PBE gives the (11-20) surface of ZnSnPAs (space group R3m) (8.3 Å film) an E_surf of 0.52 J m⁻².
SevenNet-0 (machine-learned potential) gives the (110) surface of CrB4 (space group Immm) (4.8 Å film) an E_surf of 2.52 J m⁻².
PBE predicts that an yttrium niobate(001) slab (space group P2/c, no. 13) (10.5 Å slab) (remark: doubtful: it includes the strain energy of another functional's geometry) has an E_surf of 0.74 J m⁻².
LDA gives a B1 cesium iodide(001) slab (11.7 Å slab) an E_surf of 0.11 J m⁻².
MEAM (force field) predicts that a face-centered cubic cobalt(111) slab (8.1 Å slab) has an E_surf of 1.92 J m⁻². Measurements on Co (Fm-3m) find a mean surface energy of 2.282 J/m² (high temperature, near melting point).
PBE gives a titanium orthosilicate(010) slab (space group Cmmm, no. 65) (9.4 Å slab) (remark: doubtful: it includes the strain energy of another functional's geometry) an E_surf of 1.10 J m⁻².
PBE predicts that the (010) surface of TaVO5 (space group P21/m) (3.7 Å film) has an E_surf of 0.45 J m⁻².
PET-OMAD-S (machine-learned potential) gives the (001) surface of Sc2AlN3 (space group I4/mmm) (6.5 Å film) an E_surf of 1.08 J m⁻².